crystal, space group, system, method, remark, result
polar o-phase of ZrO₂ (Pca2₁), -, "on a (101) polar-phase template at -2% epitaxial strain, each phase in its own minimum-energy orientation", PBEsol, not checked against measurements, ΔE vs. polar Pca21 film 0.0 meV per formula unit
abstraction reaction AlH(CH₃)₂ + CF₃ → Al(CH₃)₂ + CHF₃ in the gas phase, -, -, PBE0-D3(BJ)//ωB97X-D3(BJ), -, ΔH_rxn at 298 K -88.9 kJ mol⁻¹
interstitial H near the interface of amorphous Al2O3 on amorphous InGa3Zn2O8, -, "5.5 Å into the amorphous InGa3Zn2O8 from interface 2, bonded to 1 O at charge +1, bonded to 2 Ga at charge -1, Fermi level at the VBM of amorphous InGa3Zn2O8, against H2 molecules", r²SCAN, one site in one model; its depth differs with its charge; not checked against measurements, defect formation energy in charge state +1 -2.44 eV; defect formation energy in charge state -1 2.91 eV
Nb₃Al, #223, "freestanding 1.76 nm thick membrane with (100) surface orientation, made, 13-layer slab, Al/Nb-terminated on both sides", r²SCAN, "magnetic here, unlike the bulk, perhaps spuriously", relaxed interlayer distance between layers 1 and 2 from the top 1.059 Å; relaxed interlayer distance between layers 2 and 3 from the top 1.414 Å; relaxed interlayer distance between layers 3 and 4 from the top 1.308 Å
amorphous In-Ga-Zn oxide (In:Ga:Zn = 1:1:4), -, "O atom (neighbours Zn at 1.93 Å (which has 4 O), Zn at 1.98 Å (4 O), Zn at 1.99 Å (4 O), In at 2.39 Å (5 O); 2.51 Å from the defect) at interstitial H (charge -1; as H on metal; nearest metals In at 1.8 Å, In at 2.1 Å, Zn at 2.2 Å, Zn at 2.4 Å and Zn at 3.2 Å)", r²SCAN, "not checked against measurements; a learned potential made the glass; usually not the lowest form at this charge; without the cell's charged background, about 0.2 eV higher per unit of positive charge; with the core hole its sign may differ", "O 1s binding energy shift without final-state effects, relative to the O average in the defect-free film -0.21 eV; defect-induced initial-state shift in the O 1s binding energy of the same atom -0.49 eV"
a-Al₂O₃/a-InGaZn₄O₇ stack, -, O atom (bonded to 3 Al at 1.73 to 1.96 Å; 5.4 Å into the amorphous Al2O3 from the interface) in a stack, HSE06 ΔSCF, atoms' shifts narrowly missed their lab check; one small model of the interface, O 1s BE shift (reference: mean peak position inside the amorphous Al₂O₃ film) 0.08 eV
cubic Y₂O₃, -, "Hf_Y–F_O, charge -2, spin 1, on the Y site with 6 O at a mean 2.28 Å, about C1 symmetry, nucleus: F with 4 Y at 2.28 to 2.43 Å and 3 O at 2.56 to 2.61 Å, part of the defect, 4.16 Å from the atom with the most spin", r²SCAN on HSE06 geometries, -, site spin magnetisation (Voronoi-cell integration) 0.028 electrons
amorphous SiO2 with 4.1 F per nm², -, "C atom (bonded to 3 H and Hf) of intact adsorbed Hf(MeCp)2Me(OMe), coverage 0.69 per nm²", HSE06 ΔSCF on r²SCAN+rVV10 geometries, "its lab check passed, but had no case like this; one small patch, and a learned potential made the glass; the surface is metastable, as it has a lower form; partly dissociated, with a bond stretched by over 18%", "E_B(C 1s) (adsorbate-free surface E_vac = 0, calibrated to one experimental line) 288.57 eV"
initially unpassivated aluminum (100) surface with nitrogen adsorbed to an areal density of 18.9 atoms/nm², -, in-plane supercell area: 1.27 nm2, r²SCAN+rVV10, "a rebuilt layer, which a real surface needn't reach", "average Bader charge, before surface modification, on surface Al atoms that receive 3 added N 0.00 e; mean Bader charge of surface Al bonded to 3 added N, after modification 2.15 e; initial mean bond distance to back-bonded Al neighbours, intact bonds, for surface Al that takes up 3 added N 2.848 Å; mean interatomic distance along intact Al–Al back bonds in the modified surface, for surface Al binding 3 added N 2.860 Å"
bare GaAs(110), -, "Ta atom (bonded to 5 Cl, and to As of the surface) of intact adsorbed TaCl5, coverage 0.74 per nm²", r²SCAN ΔSCF on r²SCAN+rVV10 geometries, "its lab check passed, but had no case like this; its calibration, in a metal, may not carry over; less sure, as electrons probably drifted into a level that the hole pulls down; less sure for a transition metal in a compound", "E_B(Ta 4f7/2) (adsorbate-free surface E_vac = 0, calibrated to one experimental line) 31.13 eV"
O₃ adsorption complex on clean Ru(101̄0), -, "intact molecule, surface coverage 1.09 nm^-2", r²SCAN+rVV10, "at best metastable, as a reacted form is lower in r2SCAN+rVV10", "total Bader charge summed over the adsorbate atoms, net of nuclear charge -0.84 e; adsorption-induced work function change 0.48 eV"
added Sn atom in a-W₃₉Si₂₃N₃₈, -, "seeded in the largest open-volume sites and relaxed, site-averaged", RPBE on r²SCAN geometries, "not checked against measurements; a learned potential made the glass; an estimate, as the glass settled further at some sites; the glass settled further at some sites", insertion energy relative to bulk Sn 1.19 eV
amorphous indium-gallium oxide (1:1 In:Ga), -, "In atom (bonded to 5 O; 2.69 Å from the defect) at two interstitial H from a split H2 (charge 0; as one H on metal and a hydroxyl; the metals nearest to either H are In at 1.8 Å, Ga at 2.3 Å, In at 2.7 Å, In at 2.7 Å and In at 2.8 Å)", r²SCAN, "such values missed their lab check, which had only other elements; a learned potential made the glass", ¹¹⁵In quadrupolar coupling constant C_Q 269 MHz; EFG tensor asymmetry 0.43
reaction ScCp2Cl* → ScCp2* + Cl* on Sc/Si-terminated ScSi(010) (axes c < a < b), -, -, RPBE//rev-vdW-DF2, -, transition-state energy relative to the adsorbed reactant 0.20 eV; transition-state energy relative to the gas-phase reactant -0.46 eV
ordered Hf₀.₅Zr₀.₅O₂, #7, "Sb_Hf, net magnetization 1 μB (q = -2), 0 μB (q = -3), metastable geometry for q = -3", HISS, "one charge is never the lowest (negative U); the same atoms are lower as another defect; from an extrapolated curve; such barriers missed their lab check, and real ones can be far lower", "non-radiative electron-capture barrier by Marcus theory, starting from charge state -2 0.06 eV"
RhAl, #221, "Sc_Rh, Δμ_i ≤ 0 and vacancy E_f ≥ 0 as the only bounds on the rich limits, no limits from other compounds", RPBE on r²SCAN geometries, not checked against measurements; may not be converged with the cell's size, "solution energy of Sc under Rh-rich conditions, relative to bulk Sc 2.11 eV; solution energy of Sc under Al-rich conditions, relative to bulk Sc 0.52 eV"
first intermediate in the aqueous cleavage of the Sn-O bond of SnF3-OSi(OH)3 (a cluster model of a silicate of Sn) by HF, -, "3 further explicit waters, etchant at 1 mol/L, a path on which the metal first binds the new group; at this point: with the bond whole and a new group other than water on the metal", B3LYP-D4/C-PCM, -, Sn–O_LG distance (LG: leaving group) 2.008 Å
tetragonal (P42/nmc) ZrO2 with Y on 12.5% of the cation sites and compensating vacancies on 3.12% of the O sites, -, "clamped to the polar phase's (001) plane at 0% biaxial strain, in its own lowest orientation, one quasi-random Zr28Y4O62 cell", HSE06 on r²SCAN+rVV10 geometries, "not checked against measurements; a more distorted form of the stress-free polar phase is lower; the tetragonal cell is distorted, and is tetragonal only on average", "HOMO energy relative to the polar Pca2_1 film, anion-aligned -0.02 eV; conduction band edge relative to that of the polar Pca21 film, with levels aligned at the anions 0.52 eV"
the reaction TaCl* → Ta* + Cl* on Al-terminated Al3Ta(110) precovered with 17.2 Al per nm², -, 1.4 nm² cell, r²SCAN+rVV10//rev-vdW-DF2, "the same calculation in rev-vdW-DF2 missed its lab check on clean surfaces' barriers; the surface itself rearranges; an adsorbed state may be short-lived; a lower path, on which other bonds change too, may exist; the top lies below the separated reactants or products", reverse activation barrier from the separately adsorbed products -0.05 eV
O vacancy with added N near the interface of amorphous Al₂O₃ on monolayer WSe₂, -, 1.7 angstroms inside the Al₂O₃ (amorphous) from interface 1, HSE06+D3(BJ), one site in one model, "total spin moment in charge state +1 0.00 Bohr magnetons; shortest bond length of the N atom, to O, charge state +1 1.516 Å; net atomic charge on the N atom from IAO population analysis, charge state +1 -0.69 e"
amorphous oxide with a metal composition of In:Ga:Zn = 2:1:3, -, "Zn atom (bonded to 4 O at 1.89 to 2.20 Å), undefected host, quenched structure no. 4", r²SCAN with semicore states, such values missed their lab check; a learned potential made the glass, QCC C_Q for Zn-67 29.1 MHz
H₂O* → OH* + H* on Ir(111) precovered with 1.9 hfac nm⁻², -, "1.61 nm² cell, hfac: hexafluoroacetylacetonate", harmonic transition-state theory on optB88-vdW//rev-vdW-DF2, "the same calculation in rev-vdW-DF2 missed its lab check on clean surfaces' barriers; the layer rearranges into a higher form than its reference, and a lower one may exist; any barrier to entering the layer is left out", "log10 of the reactive sticking probability at 300 °C, assuming no blocking by the layer -4.7"
WO₃, #14, Rh_W, G0W0@r²SCAN + r²SCAN relaxation energies, less sure for a partly filled d or f shell; a charge may not be stable; the host's gap is unsure; not converged with the cell's size; not checked against measurements, (2-/3-) triple acceptor level above the valence band 1.86 eV
Al₂O₃ on (0001)-oriented Al₀.₂₅Ga₀.₇₅N, -, O atom (bonded to 1 H at 0.98 Å and 2 Al at 1.77 to 1.81 Å; bonded to the added H; 4.9 Å into the amorphous Al2O3 from the interface at the Ga face (0001) of Al0.25Ga0.75N) at interstitial H (charge +1; 4.9 Å into the amorphous Al2O3 from the interface at the N face (000-1) of Al0.25Ga0.75N) in a stack, PBEsol ΔSCF on HSE06 geometries, atoms' shifts narrowly missed their lab check; one small model of the interface; the glass has partly ordered, "O 1s binding energy shift with respect to the same atom without the defect 2.94 eV; initial-state term of ΔE_B(O 1s) relative to the same atom in the defect-free model 2.31 eV; O 1s chemical shift due to final-state effects, relative to the same atom in the defect-free system 0.63 eV"